HfF4(100), ligand transfer F* + SiCl3(CH3) → Cl* + SiFCl2(CH3), which hands Cl to a top Hf atom (originally bonded to 6 F), 1.52 nm² cell; RPBE//r2SCAN+rVV10 (remark: not checked against measurements); initial-state adsorption energy E$_{ads}$ (negative values indicate binding): 0.52 eV; net reaction energy including product desorption, relative to the separated reactants: -0.09 eV; final-state energy before desorption, relative to the separated reactants: 0.67 eV; energy change on desorption of the gaseous product: -0.76 eV
OH/H-terminated Ge(100)-(2×1), one of each per dimer, with all OH groups on the same side of the dimer row, reaction O-H* + Ta(NMe2)5 → O-Ta(NMe2)4* + HNMe2 (first ligand exchange), lateral cell area of 1.28 nm²; rev-vdW-DF2//r2SCAN+rVV10 (remark: not checked against measurements); binding energy before reaction (negative if bound): -0.79 eV; overall reaction energy, from separated reactants to separated products: -1.14 eV; energy of reaction from isolated reactants to isolated products, at the best site identified: -1.39 eV; product-complex energy relative to the separated reactants (products adsorbed, not yet desorbed): -1.99 eV; ΔE$_{des}$ of the gaseous product: 0.85 eV
clean Si(111)-2×2 adatom surface, reaction GeH3SiH3(g) → GeH3* + SiH3* (dissociative adsorption; GeH3 goes to the Si adatom and SiH3 to the Si rest atom) at an adatom and the nearest rest atom (bare Si and bare Si), lateral cell area of 1.54 nm²; RPBE//r2SCAN+rVV10 (remark: not checked against measurements); binding energy before reaction (negative if bound): 0.19 eV; reaction energy relative to the separated reactants: -1.49 eV
α-cristobalite SiO2(101) with 4.9 single silanols per nm², reaction O-SiMe(OMe)2* + H2O → O-SiMe(OH)(OMe)* + MeOH (co-reactant's ligand exchange; following O-H* + SiMe(OMe)3 → O-SiMe(OMe)2* + MeOH; the grafted Si is bonded to one O of the surface), 1.63 nm² cell; HSE06-D3(BJ)//r2SCAN+rVV10 with a CCSD(T) cluster correction (remark: not checked against measurements); initial-state adsorption energy ΔE$_{ads}$ (negative if energetically favourable): -0.69 eV; energy of the separated products relative to the separated reactants: 0.13 eV; reaction energy ΔE from non-interacting reactants to adsorbed products, desorption not included: -0.67 eV; energy required to desorb the gaseous product: 0.79 eV
anatase TiO$_{2}$(001) without adsorbates, etch step *TiCl2 + HCl(g) → *TiCl2-Cl + H (on 1 O) (HCl splitting its H-Cl bond; once the site has reacted with 2 HCl), A = 1.28 nm² per surface cell; HSE06-D3(BJ)//r2SCAN+rVV10 (remark: not checked against measurements; the reference surface relaxed to a lower form; the surface is metastable, as it has a lower form); initial-state adsorption energy E$_{ads}$ (negative values indicate binding): -0.29 eV; reaction energy from the separated reactants to the product: -0.84 eV
hydroxylated α-Al$_{2}$O$_{3}$ (0001) with a bridging OH density of 15.3 nm⁻², reaction O-H* + TiF4 → O-TiF3* + HF (first ligand exchange), lateral cell size 1.37 nm²; RPBE//r2SCAN+rVV10 (remark: not checked against measurements); initial-state adsorption energy ΔE$_{ads}$ (negative if energetically favourable): 0.31 eV; energy of the separated products relative to the separated reactants: 0.07 eV; reaction energy ΔE from non-interacting reactants to adsorbed products, desorption not included: -0.37 eV; energy required to desorb the gaseous product: 0.43 eV
amorphous Si2N2O with 1.7 NH2, 3.4 OH and 3.4 NH per nm², reaction NH2* + H2O → OH* + NH3 (surface group's replacement), lateral cell size 1.18 nm²; RPBE//r2SCAN+rVV10 (remark: not checked against measurements; one patch of a glass that a learned potential made); initial-state adsorption energy ΔE$_{ads}$ (negative if energetically favourable): -0.28 eV; energy of reaction ΔE$_{r}$ at the most favourable site studied (reactants and products both separated): -0.48 eV
monoclinic HfO$_{2}$(-111) hydroxylated to 2.3 terminal OH/nm² and 2.3 bridging OH/nm², reaction O-H* + TiF4 → O-TiF3* + HF (first ligand exchange), lateral cell size 1.31 nm²; rev-vdW-DF2//r2SCAN+rVV10 (remark: not checked against measurements); initial-state adsorption energy ΔE$_{ads}$ (negative if energetically favourable): -2.42 eV; energy of the separated products relative to the separated reactants: -1.49 eV; reaction energy ΔE from non-interacting reactants to adsorbed products, desorption not included: -2.07 eV; energy required to desorb the gaseous product: 0.58 eV
GaN(0001) with three Cl for every four top Ga atoms, ligand transfer Cl* + Al(CH3)3 → CH3* + AlCl(CH3)2, which hands CH3 to a top Ga atom (originally bonded to 3 N and 2 Cl), A = 1.05 nm² per surface cell; r2SCAN+rVV10 (remark: not checked against measurements; the polar slab has an unscreened field); initial-state adsorption energy E$_{ads}$ (negative values indicate binding): -0.64 eV; final-state energy before desorption, relative to the separated reactants: -1.04 eV
otherwise H-covered diamond(001)-2×1, reaction BH3(g) → BH2* + H* (dissociative adsorption) at the two atoms of one dimer (bare C and bare C), 1.01 nm² cell; r2SCAN+rVV10 (remark: not checked against measurements); binding energy before reaction (negative if bound): -0.09 eV; reaction energy relative to the separated reactants: -3.80 eV
hydroxylated β-Ga$_{2}$O$_{3}$(010) surface (5.8 terminal OH nm⁻², 5.8 bridging OH nm⁻²), reaction O-H* + Ti(OiPr)4 → O-Ti(OiPr)3* + iPrOH (first ligand exchange), lateral cell area of 1.37 nm²; RPBE//r2SCAN+rVV10 (remark: not checked against measurements); binding energy before reaction (negative if bound): 1.43 eV; overall reaction energy, from separated reactants to separated products: 0.92 eV; energy of reaction from isolated reactants to isolated products, at the best site identified: 0.60 eV; product-complex energy relative to the separated reactants (products adsorbed, not yet desorbed): 1.18 eV; ΔE$_{des}$ of the gaseous product: -0.26 eV
β-Si$_{3}$N$_{4}$(0001) slab with 6.0 OH and 6.0 NH surface sites per nm², reaction O-H* + AlMe3 → O-AlMe2* + CH4 (first ligand exchange), lateral cell size 1.50 nm²; r2SCAN+rVV10 (remark: not checked against measurements); initial-state adsorption energy ΔE$_{ads}$ (negative if energetically favourable): -1.20 eV; energy of the separated products relative to the separated reactants: -2.00 eV; energy of reaction ΔE$_{r}$ at the most favourable site studied (reactants and products both separated): -2.22 eV; reaction energy ΔE from non-interacting reactants to adsorbed products, desorption not included: -2.29 eV; energy required to desorb the gaseous product: 0.29 eV
adsorbate-free Ir(111), reaction SiCl4 → SiCl3* + Cl* (dissociative adsorption), lateral cell area of 1.02 nm²; RPBE//r2SCAN+rVV10 (remark: not checked against measurements); binding energy before reaction (negative if bound): 0.79 eV; reaction energy relative to the separated reactants: -0.12 eV; E$_{rxn}$ at the most stable site found (product vs. separated reactants): -0.17 eV